Simulation summary

compound; system; method; remark; vibrational frequency in the harmonic approximation [1/cm]; harmonic wavenumber after deuteration (H → D) [1/cm]
SiO2(101) (α-cristobalite, 4.9 single silanols/nm²); band of the scissor of OH2 bonded to Y (one mode per cell) at the reacting site after the step Y-O-H* + HfCl4 → Y-O-HfCl3* + HCl (earlier: YCp3 binds at O-H and loses Cp as CpH, then H2O replaces the grafted group's Cp with OH, releasing CpH (twice)), 1.6 nm² cell; r²SCAN+rVV10; "such values missed their lab check in r2SCAN+rVV10; one OH had gained or lost an atom beforehand, which the equation doesn't show; the product may have lower forms"; 1641; 1202